DFT results

When m-phase Hf0.5Zr0.5O2 (P21/c) containing scandium at 12.5% and molybdenum at 6.25% of all cations (zero stress, one Hf13Zr13Sc4Mo2O64 special quasirandom structure (SQS)) is calculated with r2SCAN+rVV10, the effective coordination number of Mo is 5.9, the mean bond length of Mo is 1.952 Å, the effective coordination number of O is 3.3 and the mean bond length of O is 2.115 Å.